Computed values

Within DFT-PBEsol, GeSi2O6 (C2) (+0.8% uniaxial strain along [001]) is found to have a unit-cell parameter a of 8.634 angstrom, a lattice parameter b of 4.916 angstrom, a c lattice constant of 5.566 angstrom, a D_calc of 3.160 g/cm³, an average nearest-neighbor distance of 1.650 angstrom and a shortest Si nearest-neighbour distance of 1.633 angstrom.